HISS gives an Au-for-Ti substitution (Au_Ti) in rutile TiO₂ (net spin moment of 1 μB for the 0 charge state and 0 μB for the -1, metastable (not ground-state) structure at 0 and -1) (remark: one charge is never the lowest (negative U); depends on the cell's size; a lower state was found; this method missed its lab check) a transition level above valence band (0/-1) of 2.12 eV and a transition level below conduction band (0/-1) of 2.03 eV. DD-r2SCAN predicts that a Sn-for-Zn substitution (Sn_Zn) in zincblende ZnS [F4̄3m, no. 216] (lowest-energy structure taken separately for each charge) (remark: not checked against measurements) has a transition level above valence band (+2/+1) of 1.85 eV, a pressure coefficient of the transition level's height above the valence band (+2/+1) of 1 meV/GPa and a pressure coefficient of the transition level's depth below the conduction band (+2/+1) of 61 meV/GPa. DD-r2SCAN predicts that a S-for-O substitution (S_O) in HfZrO₄ [Pc, no. 7] (O site, CN = 2 Hf + 1 Zr, ⟨d⟩ = 2.11 Å, M = 1 μB (q = +3) and 0 μB (q = +2), metastable geometry for q = +3) (remark: one charge is never the lowest (negative U); the host itself traps this carrier about as well) has a transition level above valence band (+3/+2) of 0.80 eV and a transition level below conduction band (+3/+2) of 5.53 eV. G0W0 from r2SCAN + r2SCAN relaxation energies predicts that interstitial Fe in HfSiO4 [I41/amd] (remark: a lower state may be missing; less sure for a partly filled d or f shell; a charge may not be stable; the host's gap may be too narrow; not converged with the cell's size; not checked against measurements) has a transition level above valence band (-1/-2) of 6.27 eV. r2SCAN with HSE06 band edges gives a Rh-for-Li substitution (Rh_Li) in rhombohedral LiNbO₃ [R3c, no. 161] (remark: less sure for a partly filled d or f shell; the host's gap is unsure) a transition level above valence band (0/-2) of 4.15 eV and a transition level below conduction band (0/-2) of 0.88 eV. HISS gives a Se-for-O substitution (Se_O) in monoclinic ZrO₂ [P2₁/c, no. 14] (3-fold Zr-coordinated O site, mean distance 2.09 Å, total magnetic moment 0 μB for q = 0 and 1 μB for q = -1) (remark: this method missed its lab check) a transition level above valence band (0/-1) of 5.77 eV and a transition level below conduction band (0/-1) of 0.37 eV. HSE06 on r2SCAN geometries predicts that an extra Rh atom in amorphous GeSe (mean over cells' lowest sites) (remark: not checked against measurements; a learned potential made the glass) has a transition level above valence band (+3/+1) of 0.32 eV and a transition level above valence band (+1/0) of 0.71 eV. HISS predicts that Ge on Si's site next to interstitial H in beta-Si3N4 [P63/m] (net spin 0 μB at charge +1 and 1 μB at charge 0) (remark: it has rearranged away from the named sites; one charge is never the lowest (negative U); this method missed its lab check) has a transition level above valence band (+1/0) of 4.31 eV and a transition level below conduction band (+1/0) of 2.31 eV. HISS gives the vacancy-W pair (V_O–W_Hf) in monoclinic HfO₂ (3-fold Hf-coordinated O site, mean distance 2.08 Å, total magnetic moment 1 μB for q = +3 and 2 μB for q = +2) (remark: the spin is unsure; the pair isn't bound at some charges; this method missed its lab check) a transition level above valence band (+3/+2) of 3.31 eV and a transition level below conduction band (+3/+2) of 3.27 eV. DFT-HSE06 gives a Cu-for-Mg substitution (Cu_Mg) in cubic Mg₃CdTe₄ [P4̄3m, no. 215] (atomically ordered alloy) (remark: spin-orbit coupling matters here, and is left out; less sure for a partly filled d or f shell; the host's gap may be too narrow; this method missed its lab check) a transition level above valence band (0/-1) of 0.72 eV and a transition level below conduction band (0/-1) of 2.03 eV. DFT-HSE06 predicts that Hg on Mg's site in MgO [Fm-3m] (net spin 0 μB at charge 0 and 1 μB at charge -1) has a transition level above valence band (0/-1) of 5.65 eV and a transition level below conduction band (0/-1) of 0.89 eV. dielectric-dependent range-separated hybrid r2SCAN gives substitutional As on the Ga site in freestanding GaS monolayer (remark: such values missed their lab check) a transition level above valence band (0/-1) of 3.07 eV, a transition level below conduction band (0/-1) of 1.22 eV, a transition level relative to the vacuum level (0/-1) of -4.26 eV, a transition level above valence band (-1/-2) of 3.71 eV, a transition level below conduction band (-1/-2) of 0.58 eV and a transition level relative to the vacuum level (-1/-2) of -3.63 eV.